Simulation summary

Q: What does PET-OMAD-S (machine-learned potential) give for hexagonal Zr₂Ti₃Nb in P6̄m2 (remark: doubtful: the cell and its end members may not have kept one structure)?
A: The mixing enthalpy with respect to P6̄m2 ZrTi₂ and P6̄m2 ZrNb₂ is 7.464 meV/atom.

Task: estimate the PET-OMAD-S (machine-learned potential) result for hexagonal Zr₂TiNb₃ in P6̄m2 (remark: doubtful: the cell and its end members may not have kept one structure).
Answer: mixing enthalpy with respect to P6̄m2 ZrTi₂ and P6̄m2 ZrNb₂ 0.395 meV/atom

Q: What does DFT-LDA give for hexagonal ZrTiNb in P6̄m2 (remark: doubtful: it includes the strain energy of another functional's geometry)?
A: The mixing enthalpy with respect to P6̄m2 ZrTi₂ and P6̄m2 ZrNb₂ is 29.05 meV/atom.